compound, system, theory, remark, ν_O-H (harmonic) [cm⁻¹], d_O-H [angstrom], QB(H) [e]
interstitial H in amorphous InGaZnO4 of low density (5.24 g/cm³), "charge -1, as a hydroxyl whose O is bonded to In at 2.22 Å, In at 2.30 Å, with the next O 1.91 Å from H", r2SCAN meta-GGA, a learned potential made the glass; this method's wavenumbers just missed their lab check, 3358, 0.985, 0.60